rev-vdW-DF2 run on Ni substituting for one Si atom at a depth of 2.3 Å in Mo/Si-terminated tetragonal MoSi₂(110) finished: height of Ni above the clean surface's top atoms = -2.23 Å, displacement of Ni from the lattice site = 0.08 Å, distance from Ni to the nearest Si = 2.35 Å, distance from Ni to the nearest Mo = 2.61 Å, Bader charge of Ni = -0.34 e, largest displacement of a host atom = 0.23 Å
rev-vdW-DF2 run on ε-TaN(101̄1), N-terminated, with one top-plane N replaced by Ni finished: height of Ni above the clean surface's top atoms = 0.71 Å, displacement of Ni from the lattice site = 0.74 Å, distance from Ni to the nearest Ta = 2.43 Å, distance from Ni to the nearest N = 2.93 Å, Bader charge of Ni = -0.68 e, largest displacement of a host atom = 0.07 Å